| compound | space group | functional | result |
|---|---|---|---|
| GaIr2W | P4/mmm | MACE-MPA-0 (machine-learned potential) | shear modulus (Hill average) 117.4 GPa; Young's modulus (Hill average) 309.7 GPa; elastic constant C11 564.2 GPa; elastic constant C12 160.8 GPa; elastic constant C13 227.8 GPa; elastic constant C33 299.1 GPa |
| Ag8Sn | I4/mmm | PBEsol | formation energy -0.02 eV per atom |